Calculations on a surface Ga atom (bonded to 3 O, and to N of the adsorbate; 0.1 Å above the adsorbate-free surface's top heavy atom) beside the adsorbed product of the step SiMe3(NMe2) → SiMe3* + NMe2* on bare β-Ga$_{2}$O$_{3}$ (010) surface (surface coverage 0.73 nm⁻²) with r²SCAN on r²SCAN+rVV10 geometries (remark: the surface is metastable, as it has a lower form; the product may have lower forms) yield a Bader effective charge of gallium in the ground state of 1.84 e and a net Bader charge of the core-ionized gallium atom, core-hole charge included of 2.17 e.